Q: What does BEEF-vdW give for the Zn_Al defect (site 4 of 6) in Ru2NiAgAl6 intermetallic in C2 (substitution level 1/18)?
A: The density of states within about 0.4 eV of the Fermi level is 0.242 states/eV per atom.

Task: estimate the HSE result for a neutral Ca-on-Pt antisite (site 3 of 4) in Ca2HfPt7P3 in I-4m2 (26-atom cell).
Answer: density of states within about 0.4 eV of the Fermi level 0.288 states/eV per atom